The (001) surface of BaAuGa2 (space group Cmcm) (10.8 Å film) was studied in HSE06 (remark: doubtful: it includes the strain energy of another functional's geometry), where its surface energy equals 0.7 J/m2.
a BaAgVTe$_{3}$(001) slab (space group P2$_{1}$/m, no. 11) (t$_{film}$ = 9.5 Å) was studied in PBEsol, where its surface energy equals 0.4 J/m2.
Within HSE06, a β-tellurium(VI) oxide(10$\bar{1}$0) slab (t$_{film}$ = 7.2 Å) is found to have a surface energy of 1.4 J/m2.
Within PET-OMAD-S (machine-learned potential), an indium sesquitelluride(0001) slab (space group R$\bar{3}$c, no. 167) (t$_{film}$ = 13.3 Å) is found to have a surface energy of 0.0 J/m2.
Within vdW-DF2, the (11-20) surface plane of BeHgZn2S4 (space group #160) (9.4 Å film) (remark: doubtful: it includes the strain energy of another functional's geometry) is found to have a surface energy of 0.2 J/m2.
a Nb$_{5}$Mo$_{4}$(101) slab (space group I4/mmm, no. 139) (t$_{film}$ = 12.1 Å) was studied in HSE06 (remark: doubtful: it includes the strain energy of another functional's geometry), where its surface energy equals 3.0 J/m2.
an In$_{3}$B$_{2}$PAs$_{4}$(100) slab (space group Imm2, no. 44) (t$_{film}$ = 7.6 Å) was studied in rev-vdW-DF2 (remark: doubtful: it includes the strain energy of another functional's geometry), where its surface energy equals 0.4 J/m2.
a Ti$_{3}$Pd$_{4}$In$_{2}$(10$\bar{1}$0) slab (space group P$\bar{3}$m1, no. 164) (t$_{film}$ = 15.4 Å) was studied in HSE06 (remark: doubtful: it includes the strain energy of another functional's geometry), where its surface energy equals 1.6 J/m2.
Within r2SCAN, a La$_{3}$NiIn$_{3}$Ge$_{2}$(10$\bar{1}$0) slab (space group P$\bar{6}$2m, no. 189) (t$_{film}$ = 12.9 Å) is found to have a surface energy of 0.8 J/m2.
Within r2SCAN, a Co$_{3}$AlSi$_{5}$(100) slab (space group C2/c, no. 15) (t$_{film}$ = 11.4 Å) is found to have a surface energy of 1.9 J/m2.
a Cs$_{2}$PdTe$_{2}$(010) slab (space group Immm, no. 71) (t$_{film}$ = 12.3 Å) was studied in SevenNet-0 (machine-learned potential), where its surface energy equals 0.2 J/m2.
The (110) surface of Nb4Mn5Al (space group P4/mmm) (8.6 Å film) was studied in BEEF-vdW (remark: doubtful: it includes the strain energy of another functional's geometry), where its surface energy equals 2.4 J/m2.
The (10-11) surface of Pt2PdIn4 (space group R-3m) (10.8 Å film) was studied in PBEsol, where its surface energy equals 0.8 J/m2.
Within HSE06, a LaCoZn(10$\bar{1}$0) slab (space group P$\bar{6}$2m, no. 189) (t$_{film}$ = 6.1 Å) (remark: doubtful: it includes the strain energy of another functional's geometry) is found to have a surface energy of 1.1 J/m2.
Within PET-OMAD-S (machine-learned potential), the (010) surface of La2AlSi (space group Amm2) (11.2 Å film) is found to have a surface energy of 0.9 J/m2.
Within EAM (force field), a Mg$_{2}$Au$_{9}$(001) slab (space group C2/m, no. 12) (t$_{film}$ = 18.7 Å) is found to have a surface energy of 1.3 J/m2.
The (10-10) surface of Hf2VN3 (space group P-3m1) (10.8 Å film) was studied in optB88-vdW (remark: doubtful: it includes the strain energy of another functional's geometry), where its surface energy equals 2.8 J/m2.
The (100) surface of K2PdTe2 (space group Immm) (12.0 Å film) was studied in r2SCAN, where its surface energy equals 0.6 J/m2.
Within MACE-MPA-0 (machine-learned potential), a L10 VPt(110) slab (t$_{film}$ = 5.7 Å) is found to have a surface energy of 2.5 J/m2.
Within PBEsol, the (110) surface of HfRuSb (space group F-43m) (17.7 Å film) is found to have a surface energy of 1.6 J/m2.
Within PET-MAD-S 1.6 (machine-learned potential), a SrTeF$_{6}$(100) slab (space group C2/m, no. 12) (t$_{film}$ = 8.9 Å) is found to have a surface energy of 0.1 J/m2.
Within WC, the (100) surface of BaNi3P2 (space group C2/m) (13.2 Å film) (remark: doubtful: it includes the strain energy of another functional's geometry) is found to have a surface energy of 1.3 J/m2.
The (100) surface of SrMnNiGe2 (space group I-4m2) (8.3 Å film) was studied in PET-OMat-S (machine-learned potential), where its surface energy equals 1.0 J/m2.
Within r2SCAN, a CdAlAsSe(11$\bar{2}$0) slab (space group R3m, no. 160) (t$_{film}$ = 8.2 Å) is found to have a surface energy of 0.5 J/m2.